Calculated properties

Al1 As6 Ga1 In4 (space group #1), neutral V_In (site 3 of 4), 24-atom cell, from the pure elements by PBE+rVV10L (remark: doubtful: it includes the strain energy of another functional's geometry) => formation enthalpy 2.29 eV
Cd2 S1 Te1 (space group #156), (11-20) surface, 8.6 Å film by DFT (LDA) => valence band maximum below the vacuum level 5.74 eV
Pd3 Pt1 S4 Se4 (space group #2) by MACE-MPA-0 (machine-learned potential) (remark: doubtful: it relaxed to a cell whose proportions differ from the given one's by over 8%) => volume per atom 23.5 Å3/atom
B1 NbC, (001) surface, 17.9 Å film by DFT-PBE => mean nearest-neighbour distance 2.202 Å, slab thickness between the outermost nuclei 15.81 Å, separation of the closest pair of atoms 2.094 Å
BaEuO2 (space group P4/mmm) by DFT-PBE => Debye temperature from elastic wave velocities 313.9 K
Cd5 S1 Te4 (space group #8) by DFT-PBEsol => unit-cell parameter a 7.794 Å, unit cell dimension b 4.500 Å, lattice parameter c 18.55 Å
Pt1 Te2, nanosheet by DFT-PBE => valence band maximum below the vacuum level 4.77 eV
Ge4 Ni1 Ru1 (space group #166), neutral V_Ni, 24-atom cell, from the pure elements by DFT-PBE => formation enthalpy 1.37 eV